Computed values

With MACE-MPA-0 (machine-learned potential), we obtain for Ag$_2$PbGeO$_4$ (Ama2, orthorhombic) a volume of 16 A^3/atom.
With DFT-LDA, we obtain for Al$_2$B$_2$N$_3$Sb (Amm2, orthorhombic) (at 8 GPa) a volume of 12 A^3/atom.
Calculations on RuNiSi$_2$ (ruthenium nickel silicide) (P2$_1$, monoclinic) (+2% uniaxial strain along [010], other dimensions held) with GGA-PBEsol yield an E$_{strained}$ − E$_{unstrained}$ of 4.674 meV atom⁻¹ and a σ (uniaxial, tension positive) of 6.296 GPa.
Calculations on intermetallic V$_6$FeNi (Pm-3, cubic) with MACE-MPA-0 (machine-learned potential) yield an enthalpy of formation of -0.2 eV atom⁻¹.
With DFT-LDA, we obtain for Si$_3$Sn (P-4m2, tetragonal) (+1.6% biaxial strain in the (001) plane) a lowest ω$_{opt}$(Γ) (< 0 if imaginary) of 93.29 1/cm.
With GGA-PBEsol, we obtain for LaSbAl$_2$O$_6$ (R32, rhombohedral) a theoretical energy band gap of 1.7 eV.
With SevenNet-l3i5 (machine-learned potential), we obtain for PtPb2 (P31m) a volume of 27 A^3/atom.
Calculations on SnSi$_3$Ge$_4$ (P-43m, cubic) with GGA-PBE yield a lowest ω$_{opt}$(Γ) (< 0 if imaginary) of 73.01 1/cm.
With MACE-MPA-0 (machine-learned potential), we obtain for Ga$_5$Al$_3$N$_8$ (gallium aluminum nitride) (Cm, monoclinic) (-2.4% biaxial strain in the (001) plane) a volume of 11 A^3/atom.
With DFT-LDA, we obtain for HfVN$_2$ (hafnium vanadium nitride) (P4/mmm, tetragonal) (no spin) (remark: doubtful: it includes the strain energy of another functional's geometry) an energy relative to the ferromagnetically initialized configuration of -6.72 meV per V atom.
Calculations on RuFe6 (C2/m) (+3% uniaxial strain along [010]) with PET-OMat-S (machine-learned potential) yield a volume of 12 A^3/atom.
Calculations on W4S3Se4Te (Cm) (-0.8% uniaxial strain along [010]) with r2SCAN+D3(BJ) yield a lattice parameter along the a axis of 26.82 angstrom, a b-axis lattice constant of 3.251 angstrom, a lattice constant c of 5.673 angstrom, a theoretical density of 8.753 g/cm³, an average nearest-neighbor distance of 2.472 angstrom and a shortest Te–neighbor distance in the first coordination shell of 2.695 angstrom.
Calculations on a sheet of Al4TeSSe2 with GGA-PBEsol (remark: doubtful) yield an ionization energy of 5.4 eV.
Calculations on LuBiAl$_2$O$_6$ (lutetium bismuth aluminum oxide) (Fm-3m, cubic) (at 9 GPa) with PBE+D3(BJ) yield a volume of 10 A^3/atom.
Calculations on AlB$_3$Sb$_4$ (C2/m, monoclinic) with DFT-LDA yield a theoretical energy band gap of 0.0 eV.
Calculations on Pb$_2$HfTiO$_6$ (lead hafnium titanium oxide) (Fm-3m, cubic) (-1% biaxial strain in the (001) plane) with MACE-MPA-0 (machine-learned potential) yield an E$_{strained}$ − E$_{unstrained}$ of 2.767 meV atom⁻¹ and a mean in-plane normal stress in the tension-positive convention of -3.362 GPa.